DFT (r2SCAN) gives O interstitial near the amorphous ZrO<sub>2</sub>/amorphous Al<sub>2</sub>O<sub>3</sub> interface (0.2 Å into amorphous Al<sub>2</sub>O<sub>3</sub> from interface 2, bonded to 1 Al + 1 O + 2 Zr at charge 0 and to 1 Al + 2 Zr at charge -2) (remark: one site in one model; a metastable level in HSE06; not converged with the cell's size; the same calculation in HSE06 missed its lab check) a Fermi level above the amorphous ZrO<sub>2</sub> VBM at which charge states -1 and -2 have equal formation energy of 1.15 eV.